Computed values

Formula & Case & Method & Mean length of the stretching bonds [Å] \\
\hline
hydroxylated α-cristobalite SiO2(101) (single silanols, 4.9 OH/nm²) & band of the Si-O stretch of OH bonded to Hf and Si (mixed with the motion of the slab's own bonds; one mode per cell) at the reacting site before the step O-HfCl3* + H2O → O-HfCl2(OH)* + HCl (earlier: HfCl4 binds at O-H and loses Cl as HCl), computational cell 1.6 nm² in area & GGA-PBEsol & 1.685 \\
otherwise H-saturated Si(110) surface & band of the Si-H stretch of SiH3 bonded to Si (one mode per cell) at the reacting site before the step SiH3* → SiH* + H2(g) (at two bonded surface atoms (Si-SiH3 and Si-H)), computational cell 1.3 nm² in area & GGA-PBEsol & 1.496 \\